Formula, Case, Method, Remark, "Shortest Cl-Si distance (adsorbate Cl, surface Si) [Å]"
atom of chlorine bound to the silicon-terminated (101̄2) face of TaSi₂ already covered with 7.9 CH₃O units per square nanometer, A = 1.53 nm², rev-vdW-DF2, the surface itself rearranges; the layer rearranges into a lower form than its reference; an adsorbed state may be short-lived; the layer has a lower arrangement that the search missed; the search may have missed a lower arrangement of the layer; may include a further rebuilding of the surface, 2.17